r²SCAN predicts that ZnTaO3F (P-1, No. 2) has an electron–LO-phonon coupling constant αe of 4.60, a polaron binding energy for electrons of 310 meV and an average longitudinal optical (LO) phonon energy of 64 meV.
r²SCAN gives MgZnIn2F6 (Fm-3m, No. 225) an electron–LO-phonon coupling constant αe of 3.70, a polaron binding energy for electrons of 140 meV, a conduction-band polaron mass of 1.2 m₀, a hole Fröhlich coupling constant of 6.80 and an average longitudinal optical (LO) phonon energy of 36 meV.